Calculated properties

ordered HfTaS₂.₅Se₁.₅ (space group #156), neutral S on the Se site (site 2 of 3), vs. pure elements, 36 atoms/cell; GAM (remark: doubtful: it includes the strain energy of another functional's geometry); formation energy -0.6 eV
ordered Hf₀.₄Zr₀.₆Se₂ (space group #12), two-dimensional structure, number of layers: 2; HSE06+D3; calculated minimum direct band gap 1.180 eV
Rb2AcOsO6 (space group Fm-3m); HSE06 (remark: doubtful: it includes the strain energy of another functional's geometry); formation enthalpy -1.8 eV atom⁻¹
Zr6C5 (space group C2/m), Ge substituting for C (site 1 of 3), 1 in 15; HSE06; DOS within ~0.4 eV of E_F 0.221 states/eV per atom